Within vdW-DF-cx, NiPdSe2 (Pnnm, orthorhombic) (remark: doubtful: it includes the strain energy of another functional's geometry) is found to have an energy of mixing from PdSe and NiSe in the P63/mmc structure of 33.43 meV/atom.